Formula; Case; Method; Remark; Initial-state Zn 1s binding-energy shift (relative to its element's mean in the defect-free film) [eV]; Initial-state Zn 1s binding-energy shift (relative to the same atom without the defect) [eV]
amorphous In-Ga-Zn oxide (In:Ga:Zn = 1:3:6); "Zn atom (bonded to 3 O; to 4 O without the defect; 2.20 Å from the defect) at an O vacancy (charge 0; the missing O was bonded to 1 Ga and 2 Zn; nearest metals Zn at 1.6 Å, Ga at 1.6 Å, Zn at 2.2 Å, Zn at 2.6 Å and Ga at 3.3 Å)"; DFT-r2SCAN; "not checked against measurements; a learned potential made the glass; with the core hole its sign may differ"; 0.94; 1.03
amorphous InGaZnO4; "Zn atom (bonded to 4 O; 3.44 Å from the defect) at an O vacancy (charge +2; the missing O was bonded to 2 Ga and 1 Zn; nearest metals Ga at 2.1 Å, Zn at 2.2 Å, Ga at 2.6 Å, Zn at 3.0 Å and In at 3.2 Å)"; DFT-r2SCAN; "not checked against measurements; a learned potential made the glass; without the cell's charged background, about 0.2 eV higher per unit of positive charge; with the core hole its sign may differ"; 0.13; 0.10
amorphous oxide with a metal composition of In:Ga:Zn = 4:2:3; "Zn atom (bonded to 4 O; 2.80 Å from the defect) at interstitial H (charge +1; as a hydroxyl; nearest metals Zn at 2.4 Å, Zn at 2.5 Å, Ga at 2.6 Å, In at 2.7 Å and In at 2.8 Å)"; DFT-r2SCAN; "not checked against measurements; a learned potential made the glass; without the cell's charged background, about 0.2 eV higher per unit of positive charge; with the core hole its sign may differ"; 0.06; 0.16
amorphous In-Zn-O with In:Zn = 1:5; "Zn atom (bonded to 4 O; 2.56 Å from the defect) at interstitial H (charge +1; as a hydroxyl; nearest metals Zn at 2.4 Å, Zn at 2.5 Å, Zn at 2.6 Å, Zn at 2.6 Å and Zn at 2.7 Å)"; DFT-r2SCAN; "not checked against measurements; a learned potential made the glass; includes a lasting rearrangement of the glass; without the cell's charged background, about 0.2 eV higher per unit of positive charge; with the core hole its sign may differ"; 0.02; 0.15
amorphous In-Zn-O with In:Zn = 2:1; "Zn atom (bonded to 4 O; to 5 O without the defect; 2.94 Å from the defect) at interstitial H (charge -1; as a hydroxyl; nearest metals Zn at 2.2 Å, In at 2.6 Å, Zn at 2.9 Å, In at 3.1 Å and In at 3.1 Å)"; DFT-r2SCAN; "not checked against measurements; a learned potential made the glass; the structure isn't a minimum in HSE06; it may ionize in a larger cell; metals trap two of the electrons, and in HSE06 such forms are almost never as stable as charge +1; includes a lasting rearrangement of the glass; without the cell's charged background, about 0.2 eV higher per unit of positive charge; with the core hole its sign may differ"; -0.39; -0.21
amorphous In-Zn-O with In:Zn = 1:3; "Zn atom (bonded to 4 O; 3.68 Å from the defect) at an O vacancy (charge +2; the missing O was bonded to 1 In and 3 Zn; nearest metals Zn at 2.0 Å, Zn at 2.3 Å, In at 2.6 Å, Zn at 2.7 Å and Zn at 3.3 Å)"; DFT-r2SCAN; "not checked against measurements; a learned potential made the glass; without the cell's charged background, about 0.2 eV higher per unit of positive charge; with the core hole its sign may differ"; -0.01; -0.10
amorphous oxide with a metal composition of In:Ga:Zn = 1:1:4; "Zn atom (bonded to 4 O; 3.68 Å from the defect) at interstitial H (charge -1; as H on metal; nearest metals Zn at 1.7 Å, Zn at 1.7 Å, In at 2.8 Å, Ga at 3.0 Å and Zn at 3.4 Å)"; DFT-r2SCAN; "not checked against measurements; a learned potential made the glass; usually not the lowest form at this charge; without the cell's charged background, about 0.2 eV higher per unit of positive charge; with the core hole its sign may differ"; 0.19; 0.03
amorphous Ga-Zn-O with Ga:Zn = 1:1; "Zn atom (bonded to 4 O; 3.23 Å from the defect) at an O vacancy holding one H (charge +1; as H on metal; the missing O was bonded to 3 Ga; nearest metals Ga at 1.7 Å, Ga at 2.0 Å, Ga at 2.7 Å, Zn at 3.2 Å and Zn at 3.2 Å)"; DFT-r2SCAN; "not checked against measurements; a learned potential made the glass; without the cell's charged background, about 0.2 eV higher per unit of positive charge; with the core hole its sign may differ"; 0.29; -0.09
amorphous oxide with a metal composition of In:Ga:Zn = 5:1:3; "Zn atom (with a share of the trapped electrons; neighbours O at 1.95, 1.98 and 2.11 Å; nearest metal Ga at 2.38 Å; 1.71 Å from the defect) at an O vacancy (charge 0; the missing O was bonded to 2 In, 1 Ga and 1 Zn; nearest metals Ga at 1.7 Å, Zn at 1.7 Å, In at 2.5 Å, In at 3.0 Å and Ga at 3.5 Å)"; DFT-r2SCAN; "not checked against measurements; a learned potential made the glass; with the core hole its sign may differ"; 0.56; 0.27
amorphous oxide with a metal composition of In:Ga:Zn = 5:1:6; "Zn atom (bonded to 4 O; to 5 O without the defect; 2.36 Å from the defect) at an O vacancy (charge +2; the missing O was bonded to 1 In and 3 Zn; nearest metals Zn at 2.0 Å, In at 2.3 Å, Zn at 2.4 Å, Zn at 2.5 Å and In at 3.6 Å)"; DFT-r2SCAN; "not checked against measurements; a learned potential made the glass; without the cell's charged background, about 0.2 eV higher per unit of positive charge; with the core hole its sign may differ"; 0.35; 0.65
amorphous In-Ga-Zn oxide (In:Ga:Zn = 1:4:1); "Zn atom (bonded to 4 O; to 5 O without the defect; 3.24 Å from the defect) at interstitial H (charge -1; as H on metal; nearest metals Ga at 1.6 Å, Ga at 2.9 Å, Ga at 3.1 Å, In at 3.2 Å and In at 3.2 Å)"; DFT-r2SCAN; "not checked against measurements; a learned potential made the glass; usually not the lowest form at this charge; includes a lasting rearrangement of the glass; without the cell's charged background, about 0.2 eV higher per unit of positive charge; with the core hole its sign may differ"; 0.12; 0.05
amorphous In-Ga-Zn oxide (In:Ga:Zn = 1:1:2); "Zn atom (bonded to 3 O and 1 H; to 4 O without the defect; 1.77 Å from the defect) at an O vacancy holding one H (charge +1; as H on metal; the missing O was bonded to 1 In, 1 Ga and 2 Zn; nearest metals Zn at 2.0 Å, Zn at 2.0 Å, In at 2.2 Å, Ga at 2.5 Å and Zn at 3.4 Å)"; DFT-r2SCAN; "not checked against measurements; a learned potential made the glass; without the cell's charged background, about 0.2 eV higher per unit of positive charge; with the core hole its sign may differ"; 0.89; 0.71
amorphous oxide with a metal composition of In:Ga:Zn = 1:2:1; "Zn atom (bonded to 5 O; 3.34 Å from the defect) at interstitial H (charge -1; as a hydroxyl; nearest metals Ga at 2.5 Å, Ga at 2.6 Å, Ga at 2.9 Å, Ga at 3.0 Å and Zn at 3.2 Å)"; DFT-r2SCAN; "not checked against measurements; a learned potential made the glass; metals trap two of the electrons, and in HSE06 such forms are almost never as stable as charge +1; without the cell's charged background, about 0.2 eV higher per unit of positive charge; with the core hole its sign may differ"; -0.06; 0.06
amorphous In-Zn-O with In:Zn = 1:1; "Zn atom (bonded to 4 O; 3.87 Å from the defect) at an O vacancy holding one H (charge -1; as H on metal; the missing O was bonded to 4 In; nearest metals In at 1.9 Å, In at 2.1 Å, In at 2.3 Å, In at 2.6 Å and Zn at 3.1 Å)"; DFT-r2SCAN; "not checked against measurements; a learned potential made the glass; it may ionize in a larger cell; metals trap two of the electrons, and in HSE06 such forms are almost never as stable as charge +1; without the cell's charged background, about 0.2 eV higher per unit of positive charge; with the core hole its sign may differ"; -0.21; -0.07
amorphous oxide with a metal composition of In:Ga:Zn = 2:1:2; "Zn atom (bonded to 4 O; 2.27 Å from the defect) at interstitial H (charge -1; as H on metal; nearest metals Zn at 1.5 Å, Zn at 1.9 Å, Zn at 2.3 Å, In at 2.7 Å and Zn at 3.3 Å)"; DFT-r2SCAN; "not checked against measurements; a learned potential made the glass; usually not the lowest form at this charge; includes a lasting rearrangement of the glass; without the cell's charged background, about 0.2 eV higher per unit of positive charge; with the core hole its sign may differ"; -0.10; -0.16
amorphous oxide with a metal composition of In:Ga:Zn = 1:3:2; "Zn atom (bonded to 5 O; 3.70 Å from the defect) at an O vacancy holding one H (charge +1; as H on metal; the missing O was bonded to 1 In and 2 Ga; nearest metals Ga at 1.9 Å, Ga at 1.9 Å, In at 2.7 Å, Zn at 3.4 Å and In at 3.5 Å)"; DFT-r2SCAN; "not checked against measurements; a learned potential made the glass; without the cell's charged background, about 0.2 eV higher per unit of positive charge; with the core hole its sign may differ"; 0.24; 0.10
amorphous Ga-Zn-O with Ga:Zn = 1:5; "Zn atom (with a share of the trapped electrons; neighbours O at 1.93 and 1.98 Å; nearest metal Zn at 2.53 Å; 1.45 Å from the defect) at an O vacancy (charge 0; the missing O was bonded to 4 Zn; nearest metals Zn at 1.5 Å, Zn at 1.7 Å, Zn at 2.0 Å, Zn at 2.1 Å and Zn at 2.8 Å)"; DFT-r2SCAN; "not checked against measurements; a learned potential made the glass; with the core hole its sign may differ"; 1.38; 1.13